First-principles data

Formula & Symmetry & System & Theory & Remark & Result \\
\hline
PNSe & I2$_1$2$_1$2$_1$, No. 24 & - & AFQMC & - & atomisation energy per atom 3.658 eV atom⁻¹ \\
Rb$_2$PdH$_6$ & Fm$\bar{3}$m, No. 225 & uniaxial ε_[110] = +1.6%, ε$_⊥$ = 0 & r2SCAN meta-GGA & - & elastic strain energy 0.339 meV/atom; uniaxial stress (tension positive) 0.390 GPa \\
Ba$_5$SrO$_2$S$_4$ & C2/m, No. 12 & - & DFT-LDA & doubtful: it includes the strain energy of another functional's geometry & formation energy from the elements -2.40 eV atom⁻¹ \\
CaMgZn$_2$Al & I$\bar{4}$m2, No. 119 & - & HSE06 hybrid DFT & - & lowest zone-center optical phonon frequency (negative if imaginary) 103.4 cm^-1 \\